First-principles data

optB88-vdW//r²SCAN+rVV10 run on bare W(110), reaction HfCp2Cl2 → Hf(C5H5)2Cl* + Cl* (HfCp2Cl2 = dichlorobis(cyclopentadienyl)hafnium) at a full inhibitor layer of (dimethylamino)trimethylsilane (bound by SiMe3(NMe2) → SiC5H14N* + ½ H2; 2.0 per nm²), 1.48 nm² cell (remark: not checked against measurements; its electronic state is in doubt; the inhibitors move aside, over an unknown barrier) finished: transition-state energy (relative to the separated reactants) = 0.38 eV, activation barrier (from the adsorbed state) = 1.14 eV
r²SCAN+rVV10 run on bare Ru(0001) slab, reaction Ru(EtCp)2 → C14H17Ru* + H* (by C-H scission; Ru(EtCp)2 = bis(ethylcyclopentadienyl)ruthenium) at a full inhibitor layer of benzenethiol (bound by PhSH → C6H5* + S* + ½ H2; 1.9 per nm²), A = 1.57 nm² per cell (remark: not checked against measurements; an unconfirmed saddle; the inhibitors move aside, over an unknown barrier) finished: transition-state energy (relative to the separated reactants) = 2.57 eV, activation barrier (from the adsorbed state) = 3.49 eV, shift of the transition-state energy by the inhibitor (inhibited less uninhibited surface, each at its best site) = 4.87 eV
optB88-vdW//r²SCAN+rVV10 run on bare Cu(111) slab, reaction Hf(NMe2)4 → C8H23HfN4* + H* (by C-H scission; Hf(NMe2)4 = tetrakis(dimethylamido)hafnium) at a full inhibitor layer of 1,2,4-triazole (bound by triazole → C2H2N3* + ½ H2; 5.4 per nm²), less one molecule per cell,, A = 1.48 nm² per cell (remark: not checked against measurements; the inhibitors move aside, over an unknown barrier) finished: transition-state energy (relative to the separated reactants) = -1.09 eV, activation barrier (from the adsorbed state) = 0.57 eV, reaction energy (from the separated reactants to the adsorbed products) = -2.04 eV
rev-vdW-DF2//r²SCAN+rVV10 run on non-crystalline Si3N4 with 4.3 surface NH2 and 4.3 surface NH per square nanometer, reaction N-H* + Ru(tmm)(CO)3 → N-Ru(CO)3(tmm·H)* (Ru(tmm)(CO)3 = tricarbonyl(trimethylenemethane)ruthenium) at a full inhibitor layer of butyltrihydroxysilane (bound by Si(nBu)(OH)3 + NH2* → SiC4H11O3* + NH3; 3.4 per nm²), A = 1.16 nm² per cell (remark: not checked against measurements; from a constrained structure, not a true saddle; its edge-sharing tetrahedra may be unusually reactive; one patch of a glass that a learned potential made; the slab has a lower form) finished: transition-state energy (relative to the separated reactants) = 4.11 eV, activation barrier (from the adsorbed state) = 4.58 eV, shift of the transition-state energy by the inhibitor (inhibited less uninhibited surface, each at its best site) = 3.73 eV
r²SCAN+rVV10 run on amorphous SiO2 with 4.1 OH per nm², reaction MoF6 → MoF5* + F* at a full inhibitor layer of (dimethylamino)trimethylsilane (bound by SiMe3(NMe2) + H* → SiC3H9* + C2H7N; 2.8 per nm²), less one molecule per cell,, 1.45 nm² cell (remark: not checked against measurements; an unconfirmed saddle; one patch of a glass that a learned potential made; the slab has a lower form) finished: transition-state energy (relative to the separated reactants) = 0.10 eV, activation barrier (from the adsorbed state) = 0.52 eV
r²SCAN+rVV10 run on a-HfO2 (6.7 OH/nm²), reaction O-H* + HfI4 → O-HfI3* + HI at a full inhibitor layer of butylphosphonic acid (bound by BuPO3H2 + OH* → PC4H10O3* + H2O; 3.3 per nm²), A = 1.19 nm² per cell (remark: not checked against measurements; from a constrained structure, not a true saddle; one patch of a glass that a learned potential made; the true top may be higher) finished: transition-state energy (relative to the separated reactants) = 0.61 eV, activation barrier (from the adsorbed state) = 1.22 eV, shift of the transition-state energy by the inhibitor (inhibited less uninhibited surface, each at its best site) = 2.75 eV
optB88-vdW//r²SCAN+rVV10 run on a-Al2O3 (7.2 OH/nm²), reaction [C4H10Si]H* + MoCl5 → [C4H10Si]MoCl4* + HCl at a full inhibitor layer of butylsilane (bound by SiH3(nBu) + H* → SiC4H11* + H2; 2.7 per nm²), less one molecule per cell,, A = 1.11 nm² per cell (remark: not checked against measurements; one patch of a glass that a learned potential made; the slab has a lower form) finished: transition-state energy (relative to the separated reactants) = -0.19 eV, activation barrier (from the adsorbed state) = 1.16 eV, reaction energy (from the separated reactants to the adsorbed products) = -0.55 eV, reaction energy (from the separated reactants to the separated products) = -0.20 eV